Calculated properties

* (101)-oriented alpha-cristobalite SiO2 with 4.9 Q3 Si-OH surface sites per nm², band of the torsion of OH bonded to Ge (mixed with the torsion of OH bonded to Si; the lower in wavenumber of 2 such; one mode per cell) at the reacting site after the step Ge-O-H* + Hf(NMe2)4 → Ge-O-Hf(NMe2)3* + HNMe2 (earlier: GeCl4 binds at O-H and loses Cl as HCl, then H2O replaces the grafted group's Cl with OH, releasing HCl (three times)), slab model with a cell area of 1.6 nm²: r2SCAN+rVV10 (remark: the product may have lower forms; less sure, as it couples to atoms that were held) share of the named motion in the band 50 %